Crystal  Space group  Case  Functional  Remark  Result
VSnS2Se2  P2/m, monoclinic  nanosheet, 2 layers thick  DFT (LDA)  doubtful: the cells may differ in a second way, such as a distortion that only some of them made, so their differences needn't come from the stated change  near-Fermi-level density of states (DOS, window half-width ≈ 0.2 eV) 0.551 states/eV per atom; spin polarisation in the vicinity of the Fermi level 9.28 %; largest on-site spin moment 0.359 μB
MoPt2SiGe2  Pmc2_1, orthorhombic  (110) slab, 9.9 Å thick film  rVV10  -  near-Fermi-level density of states (DOS, window half-width ≈ 0.2 eV) 0.449 states/eV per atom
Li3PrSb2  P-3m1  -  DFT-PBEsol  -  near-Fermi-level density of states (DOS, window half-width ≈ 0.2 eV) 1.191 states/eV per atom; spin polarisation in the vicinity of the Fermi level 97.11 %; largest on-site spin moment 2.093 μB
CoPt2Pd  R-3m  (11-20) surface, 6.8 Å film  DFT-HSE06  -  near-Fermi-level density of states (DOS, window half-width ≈ 0.2 eV) 0.430 states/eV per atom; spin polarisation in the vicinity of the Fermi level -36.64 %; largest on-site spin moment 2.473 μB
dihafnium selenide  P6_3/mmc, hexagonal  -  DFT-PBEsol  -  near-Fermi-level density of states (DOS, window half-width ≈ 0.2 eV) 0.395 states/eV per atom
Al5S8  F-43m  (001) surface, 4.9 Å film  r2SCAN+D3(BJ)-ATM  -  near-Fermi-level density of states (DOS, window half-width ≈ 0.2 eV) 0.389 states/eV per atom
ScZr2Au6  C2/m, monoclinic  -  vdW-DF3-opt2  -  near-Fermi-level density of states (DOS, window half-width ≈ 0.2 eV) 0.428 states/eV per atom
CuIn  -  (10-10)-oriented slab, thickness: approx. 11 Å  MS0  -  near-Fermi-level density of states (DOS, window half-width ≈ 0.2 eV) 0.414 states/eV per atom
Zr2IrP  P2_1/m, monoclinic  (010) slab, 7.6 Å thick film  rev-vdW-DF2  -  near-Fermi-level density of states (DOS, window half-width ≈ 0.2 eV) 0.746 states/eV per atom
Nb8Pd  Fmmm, orthorhombic  -  OFR2  -  near-Fermi-level density of states (DOS, window half-width ≈ 0.2 eV) 0.970 states/eV per atom
Zr4RhGa  I422, tetragonal  (100) slab, 16.6 Å thick film  r2SCAN+D3(BJ)+SOC  -  near-Fermi-level density of states (DOS, window half-width ≈ 0.2 eV) 0.896 states/eV per atom
TaNbCrRu  P4mm, tetragonal  (110) slab, 10.9 Å thick film  DFT-r2SCAN  doubtful: the cells may be in different spin or electronic states, so their differences needn't come from the stated change  near-Fermi-level density of states (DOS, window half-width ≈ 0.2 eV) 0.864 states/eV per atom
AgSbSe3  C2/m, monoclinic  (100) slab, 20.4 Å thick film  DFT-PBEsol  -  near-Fermi-level density of states (DOS, window half-width ≈ 0.2 eV) 0.525 states/eV per atom
MnCo5Ga2  I4/mmm, tetragonal  -  HISS  -  near-Fermi-level density of states (DOS, window half-width ≈ 0.2 eV) 0.343 states/eV per atom; spin polarisation in the vicinity of the Fermi level -34.77 %; largest on-site spin moment 3.803 μB
Sc2IrPt  P4/mmm, tetragonal  (110) slab, 4.5 Å thick film  DFT-r2SCAN  doubtful  near-Fermi-level density of states (DOS, window half-width ≈ 0.2 eV) 0.634 states/eV per atom
Y3Pd2  P4/mbm  (100) surface, 3.8 Å film  DFT-HSE06  -  near-Fermi-level density of states (DOS, window half-width ≈ 0.2 eV) 0.871 states/eV per atom
Hf2Ti2N3  C2/m, monoclinic  (001) slab, 10.1 Å thick film  DFT-PBEsol  -  near-Fermi-level density of states (DOS, window half-width ≈ 0.2 eV) 0.615 states/eV per atom
RuRh2Pd  P4/mmm, tetragonal  (110) slab, 3.8 Å thick film  mTASK  -  near-Fermi-level density of states (DOS, window half-width ≈ 0.2 eV) 1.813 states/eV per atom
IrPt2  P-3m1, trigonal  -  DFT (LDA)  -  near-Fermi-level density of states (DOS, window half-width ≈ 0.2 eV) 1.515 states/eV per atom; average Fermi velocity 3.940 10⁵ m/s
CsVSe2  C2/c  -  DFT-PBEsol  -  near-Fermi-level density of states (DOS, window half-width ≈ 0.2 eV) 0.578 states/eV per atom; spin polarisation in the vicinity of the Fermi level -50.87 %; shear modulus (VRH average) 8.05 GPa; E_VRH 20.99 GPa; largest on-site spin moment 0.383 μB; Hill-averaged Poisson ratio 0.305
PtPd2Cu  Cmcm, orthorhombic  (001) slab, 9.6 Å thick film  DFT-r2SCAN  doubtful  near-Fermi-level density of states (DOS, window half-width ≈ 0.2 eV) 1.367 states/eV per atom
Ag2Cu7  R-3, rhombohedral  -  DFT-HSE06  -  near-Fermi-level density of states (DOS, window half-width ≈ 0.2 eV) 0.232 states/eV per atom
Ba5Mg4Ga  P4/mmm, tetragonal  (110) slab, 8.8 Å thick film  DFT-PBEsol  -  near-Fermi-level density of states (DOS, window half-width ≈ 0.2 eV) 1.099 states/eV per atom
FeCo2  C2/m, monoclinic  (001) slab, 4.0 Å thick film  SOGGA  -  near-Fermi-level density of states (DOS, window half-width ≈ 0.2 eV) 1.096 states/eV per atom; spin polarisation in the vicinity of the Fermi level -72.65 %; largest on-site spin moment 2.784 μB
Ba2SrAg  Pnma  (010) surface, 11.1 Å film  r2SCAN+rVV10  -  near-Fermi-level density of states (DOS, window half-width ≈ 0.2 eV) 1.402 states/eV per atom
Sc4Pt2AuAg  R-3m, rhombohedral  (11-20) slab, 9.3 Å thick film  DFT-HSE06  -  near-Fermi-level density of states (DOS, window half-width ≈ 0.2 eV) 0.639 states/eV per atom
Sc3Pd2Zn  -  (110)-oriented slab, thickness of about 9 Å, with substitution of the outermost Pd by Au  DFT-HSE06  -  near-Fermi-level density of states (DOS, window half-width ≈ 0.2 eV) 0.632 states/eV per atom
TiVInC  P6_3mc, hexagonal  (11-20) slab, 6.1 Å thick film  DFT-HSE06  -  near-Fermi-level density of states (DOS, window half-width ≈ 0.2 eV) 0.411 states/eV per atom
Ca5Mg4Y  P4/mmm  (110) surface, 5.5 Å film  HSEsol  doubtful  near-Fermi-level density of states (DOS, window half-width ≈ 0.2 eV) 0.776 states/eV per atom
SnAu  Pm-3m, cubic  (110) slab, 9.9 Å thick film  DFT-r2SCAN  -  near-Fermi-level density of states (DOS, window half-width ≈ 0.2 eV) 0.426 states/eV per atom
IrCo2  P-6m2, hexagonal  (11-20) slab, 5.2 Å thick film  DFT-PBEsol  not the ground state  near-Fermi-level density of states (DOS, window half-width ≈ 0.2 eV) 1.286 states/eV per atom; spin polarisation in the vicinity of the Fermi level -33.99 %; largest on-site spin moment 1.902 μB
La2YRhPd2Sn3  Amm2, orthorhombic  (010) slab, 13.1 Å thick film  HISS  -  near-Fermi-level density of states (DOS, window half-width ≈ 0.2 eV) 0.337 states/eV per atom